Calculated properties

According to HSE06, C_S–V_S complex with both defects in the same S plane of free-standing monolayer 2H-MoS₂ (remark: such values missed their lab check) has a (+1/0) defect level above the top of the valence band of -0.05 eV, a (+1/0) defect level below the bottom of the conduction band of 2.27 eV, an ε(+1/0) vs. vacuum of -6.43 eV, a (0/-1) defect level above the top of the valence band of 1.33 eV, a (0/-1) defect level below the bottom of the conduction band of 0.89 eV and an ε(0/-1) vs. vacuum of -5.04 eV.
According to r2SCAN, Hᵢ in AsGa (ground-state configuration in each charge state) has a (+1/-1) defect level above the top of the valence band of 0.70 eV, a rate of change with pressure of E_T − E_V for the (+1/-1) level of -31 meV/GPa and a pressure coefficient of E_C − ε(+1/-1) of 142 meV/GPa.
According to rev-vdW-DF2, Te_S point defect in suspended monolayer 1T-HfS₂ (remark: one charge is never the lowest in HSE06 (negative U); such values missed their lab check) has a (+2/+1) defect level above the top of the valence band of -0.54 eV, a (+2/+1) defect level below the bottom of the conduction band of 1.76 eV and an ε(+2/+1) vs. vacuum of -7.06 eV.
According to r²SCAN+rVV10, a vacancy of Mo in free-standing monolayer MoSSe (Janus 2H) (remark: such values missed their lab check) has a (-1/-2) defect level above the top of the valence band of 1.85 eV, a (-1/-2) defect level below the bottom of the conduction band of -0.19 eV and an ε(-1/-2) vs. vacuum of -4.03 eV.
According to DD-RSH-CAM, H on O's site in HfO2 [P42/nmc] (remark: the carriers may be the host's own; this method missed its lab check) has a (+3/+1) defect level above the top of the valence band of 3.96 eV and a (+3/+1) defect level below the bottom of the conduction band of 3.35 eV.
At the HISS level, Tiᵢ in 4H-CSi [P6₃mc, no. 186] (M_tot = 1 μ_B at q = +3, M_tot = 2 μ_B at q = +2) (remark: this method missed its lab check) shows a (+3/+2) defect level above the top of the valence band of 0.90 eV and a (+3/+2) defect level below the bottom of the conduction band of 2.78 eV.
According to DD-RSH-CAM, B on O's site in HfZrO4 [P-1] (an ordered alloy, on the 2i site with 1 Hf + 2 Zr + 1 O neighbours at a mean 2.20 Å) (remark: an unsure finite-size correction) has a (+5/+3) defect level above the top of the valence band of 3.99 eV and a (+5/+3) defect level below the bottom of the conduction band of 2.53 eV.
According to HSE06 on r²SCAN geometries, an extra Sr atom in organosilicate glass (SiCOH) with two methyl groups to three Si (mean over cells' lowest sites) (remark: not checked against measurements; the glass is a bond-switching model) has a (+2/0) defect level above the top of the valence band of 4.52 eV.